At the PBEsol level, Cu2CdGeSSe3(010) in #8 (4.0 Å thick film) shows a specific surface energy of 0.5 J/m^2.
At the PBEsol level, ScZr2Ni2(100) in #127 (14.5 Å thick film) shows a specific surface energy of 1.9 J/m^2.
At the r2SCAN level, V2MoO6(100) in #136 (9.3 Å thick film) (remark: doubtful: it includes the strain energy of another functional's geometry) shows a specific surface energy of 0.7 J/m^2.
According to MACE-MPA-0 (machine-learned potential), B2 NpAs(110) (12.1 Å thick film) has a specific surface energy of 0.9 J/m^2.
According to HISS+SOC, Y2Pt4InGa(10-10) in #164 (3.8 Å thick film) (remark: doubtful: it includes the strain energy of another functional's geometry) has a specific surface energy of 1.9 J/m^2.
According to r2SCAN, NbCu2(11-20) in #191 (6.4 Å thick film) has a specific surface energy of 2.4 J/m^2.
At the HSE06 level, Zr3RuRh2(10-10) in #164 (8.0 Å thick film) (remark: doubtful: it includes the strain energy of another functional's geometry) shows a specific surface energy of 1.8 J/m^2.
According to LDA, BaAg2Al2(100) in #139 (6.7 Å thick film) (remark: doubtful: it includes the strain energy of another functional's geometry) has a specific surface energy of 1.0 J/m^2.
At the r2SCAN level, CaMgYZn(110) in #99 (10.1 Å thick film) shows a specific surface energy of 0.8 J/m^2.
At the mBEEF level, CaMnSb2(100) in #129 (6.4 Å thick film) (remark: not the ground state; doubtful: it includes the strain energy of another functional's geometry) shows a specific surface energy of 0.9 J/m^2.
According to r2SCAN, Nb6CN2(10-10) in #162 (18.4 Å thick film) has a specific surface energy of 2.8 J/m^2.
According to PBEsol, Mg2HfGa5(100) in #139 (8.0 Å thick film) has a specific surface energy of 1.0 J/m^2.
At the PBEsol level, TiPdNiAu(100) in #119 (5.8 Å thick film) shows a specific surface energy of 2.2 J/m^2.
According to r2SCAN, the (010) surface of SrYAuSe3 in P21/m (8.2 Å film) has a specific surface energy of 0.5 J/m^2.
At the r2SCAN level, Hf4FeGa(101) in #124 (8.3 Å thick film) shows a specific surface energy of 2.0 J/m^2.
At the LDA level, the (11-20) surface of ScTe in P63/mmc (10.2 Å film) (remark: doubtful: it includes the strain energy of another functional's geometry) shows a specific surface energy of 0.9 J/m^2.
According to HSE06, FePt5(110) in #123 (5.8 Å thick film) (remark: doubtful: it includes the strain energy of another functional's geometry) has a specific surface energy of 2.0 J/m^2.
According to r²SCAN+SOC, the (110) surface of ZrAuZn2 in Fm-3m (9.0 Å film) has a specific surface energy of 1.1 J/m^2.
According to PET-MAD-S 1.6 (machine-learned potential), InGa4PAs4(010) in #44 (6.0 Å thick film) has a specific surface energy of 0.7 J/m^2.
At the r2SCAN level, CuCdAlS3(010) in #8 (7.6 Å thick film) shows a specific surface energy of 0.5 J/m^2.
According to HSE06, the (11-20) surface of ZrNbW2N4 in P-6m2 (5.9 Å film) (remark: doubtful: it includes the strain energy of another functional's geometry) has a specific surface energy of 2.2 J/m^2.
According to HSE06, Hf2IrPd(001) in #12 (19.9 Å thick film) (remark: doubtful: it includes the strain energy of another functional's geometry) has a specific surface energy of 1.9 J/m^2.
According to r2SCAN, LaCrOSe2(010) in #12 (3.9 Å thick film) has a specific surface energy of 0.6 J/m^2.
According to HSE06, the (110) surface of GdRhSi in Pnma (7.3 Å film) (remark: doubtful: it includes the strain energy of another functional's geometry) has a specific surface energy of 1.8 J/m^2.